Simulation summary

| Crystal | Space group | System | Method | Remark | Calculated band gap [eV] |
|---|---|---|---|---|---|
| stannite Zn2CuGaSe4 | I-42m, no. 121 | - | PBE0 | - | 2.41 |
| CoPdNi5 | R3m, no. 160 | - | vdW-DF-C09 | - | 0.00 |
| Bi2S2Te | R-3m, no. 166 | ultrathin sheet, 3-layer-thick film | optB86b-vdW | - | 1.28 |
| MgNb2S4 (001) | Pnnm, no. 58 | 8.4 Å thick layer | HISS | - | 0.71 |
| Ta3C2 | R-3m, no. 166 | - | hybrid DFT (HSE06) | - | 0.00 |
| CoNi2 (100) | C2/c, no. 15 | 8.0 Å thick layer | hybrid DFT (HSE06) | - | 0.00 |
| Hg3SeTe2 (010) | Imm2, no. 44 | 20.3 Å thick layer | DFT (r2SCAN) | doubtful: the gap is so narrow that the bands may be crossed or inverted | 0.14 |
| gersdorffite-Pca21 (NiAsS) | - | (100) facet, 11.2 Å thick layer | r2SCAN+rVV10 | - | 0.00 |